Simulation summary

Q: What does HSE give for CaRu2P2 (space group I4/mmm)?
A: The DOS near EF (about ±0.2 eV) is 0.204 states/eV per atom.

Q: What does MS2 give for MoN (space group P63/mmc) (uniaxially strained by +1.5% along [0001])?
A: The DOS near EF (about ±0.2 eV) is 0.352 states/eV per atom, the energy difference ΔE with respect to the unstrained lattice is 4.584 meV per atom and the uniaxial normal stress (compression negative) is 10.05 GPa.

Task: estimate the PBEsol+SOC result for CoPt4 (space group I4/m).
Answer: DOS near EF (about ±0.2 eV) 1.332 states/eV per atom, largest on-site spin moment 1.961 μB and maximum on-site orbital magnetic moment (absolute value) 0.040 μB

Q: What does r²SCAN+SOC give for RhPt2 (space group Immm)?
A: The DOS near EF (about ±0.2 eV) is 1.723 states/eV per atom.

Q: What does rVV10 give for tetragonal FeSi2 (uniaxially strained by -2% along [001])?
A: The DOS near EF (about ±0.2 eV) is 0.428 states/eV per atom, the average Fermi velocity is 2.099 10⁵ m/s, the energy difference ΔE with respect to the unstrained lattice is 6.258 meV per atom and the uniaxial normal stress (compression negative) is -8.077 GPa.

Task: estimate the HSE12 result for Ga4PN2Sb (space group P-4m2).
Answer: DOS near EF (about ±0.2 eV) 0.157 states/eV per atom

Task: estimate the GGA-PBEsol result for delta-WC (uniaxially strained by +1.6% along [0001]).
Answer: DOS near EF (about ±0.2 eV) 0.137 states/eV per atom, energy difference ΔE with respect to the unstrained lattice 7.238 meV per atom and uniaxial normal stress (compression negative) 14.05 GPa

Q: What does r²SCAN give for TaTi2C (space group P63/mmc) (using the TaMo2C cell parameters)?
A: The DOS near EF (about ±0.2 eV) is 0.806 states/eV per atom.

Q: What does HSE give for NiCu2In (space group P4/mmm)?
A: The DOS near EF (about ±0.2 eV) is 0.298 states/eV per atom and the average Fermi velocity is 9.556 10⁵ m/s.

Task: estimate the GGA-PBEsol result for MgAl (space group P4/mmm).
Answer: DOS near EF (about ±0.2 eV) 0.402 states/eV per atom and average Fermi velocity 11.76 10⁵ m/s

Task: estimate the WC result for YNi2Zn (space group P63/mmc).
Answer: DOS near EF (about ±0.2 eV) 0.556 states/eV per atom

Q: What does LAK give for Hf3SSe4Te (space group P3m1) (+1% uniaxial deformation along [11-20], cell otherwise fixed)?
A: The DOS near EF (about ±0.2 eV) is 0.135 states/eV per atom.

Q: What does vdW-DF-cx give for CuO (space group P42/mmc) ((100) plane strained biaxially by +1.5%)?
A: The DOS near EF (about ±0.2 eV) is 0.556 states/eV per atom, the average Fermi velocity is 2.938 10⁵ m/s, the energy difference ΔE with respect to the unstrained lattice is 4.622 meV per atom and the direction-averaged in-plane stress σip (positive for tension) is 4.444 GPa.

Q: What does rev-vdW-DF2 give for BaMgZn2 (space group Amm2)?
A: The DOS near EF (about ±0.2 eV) is 0.651 states/eV per atom and the average Fermi velocity is 4.743 10⁵ m/s.

Task: estimate the WC+SOC result for Bi2Pd (space group Fm-3m).
Answer: DOS near EF (about ±0.2 eV) 0.373 states/eV per atom and average Fermi velocity 6.605 10⁵ m/s

Task: estimate the HSE result for MgSc2Pd3 (space group P4/mmm) (+3.6% uniaxial strain along [110]) (remark: doubtful).
Answer: DOS near EF (about ±0.2 eV) 0.417 states/eV per atom